Simulation summary

compound; symmetry; system; theory; result
Zn3Mg4; No. 148; -; EV93; density of electronic states g(E) within roughly 0.4 eV on either side of the Fermi level 0.314 states/eV per atom
TaHf5C6; No. 12; (010)-oriented surface, 14.6-Å-thick slab; DFT-HSE06; density of electronic states g(E) within roughly 0.2 eV on either side of the Fermi level 0.188 states/eV per atom